DFT results

Calculations on cleavage fracture on (100) planes in CuAl2 (space group I4/mcm) (C16, cut sharing the atoms of one plane between the two halves, Al outermost on each) with RPBE on rescaled r²SCAN geometries (remark: not checked against measurements; this cut was chosen for its relaxed work, and a flat one may break fewer bonds) yield an ideal work of separation W_sep to create two unrelaxed surfaces of 2.70 J m⁻² and a critical stress σ_c for rigid cleavage, estimated at the r²SCAN peak-stress opening of 16.0 GPa.

With DFT-r2SCAN, we obtain for cleavage fracture on (100) planes in TiSi2 (space group Cmcm) (C49, lattice axes ordered a < c < b, cleavage plane through a shared atomic layer, 1 Ti and 1 Si per cell exposed on one side versus 1 Ti and 3 Si on the other) (remark: not checked against measurements; r2SCAN probably overstates the clean faces' magnetism; this cut was chosen for its relaxed work, and a flat one may break fewer bonds) an ideal work of separation W_sep to create two unrelaxed surfaces of 4.51 J m⁻², a critical cleavage stress σ_c for rigid separation of 30.4 GPa, an opening δ at σ_max of 0.6 Å and an ideal work of separation per severed bond (no relaxation) of 0.68 eV.

With RPBE on rescaled r²SCAN geometries, we obtain for cleavage fracture on (001) planes in NbP (space group I41md) (isostructural with NbAs, split between atomic planes initially 1.91 Å apart, exposing Nb on one face and P on the opposite face) (remark: not checked against measurements) an ideal work of separation W_sep to create two unrelaxed surfaces of 4.23 J m⁻² and a critical stress σ_c for rigid cleavage, estimated at the r²SCAN peak-stress opening of 30.0 GPa.